DFT results

hybrid DFT (HSE06) gives CrF6Y (space group #148) (biaxial ε∥ = -4.5%, (0001) plane) a lowest zone-center optical phonon frequency (negative if imaginary) of 76.97 1/cm. hybrid DFT (HSE06) gives AlBGa2P4 (space group #160) (biaxial ε∥ = -1.5%, (11-20) plane) a theoretical minimum direct band gap of 1.572 eV.